compound & case & method & remark & IR intensity per cell with the field normal to the surface [km/mol] \\
\hline
a-SiO$_2$ (4.1 OH/nm²) & band of the skeletal bend at N bonded to two C and Si (mixed with the skeletal bend at Si bonded to two C, N and O; one mode per cell) at the reacting site after the step O-H* + SiMe3(NEt2) → O-SiMe2(NEt2)* + CH4, in-plane cell area of 1.5 nm² & rev-vdW-DF2 & not checked against measurements; one small patch, and a learned potential made the glass; the product may have lower forms & 9.1 \\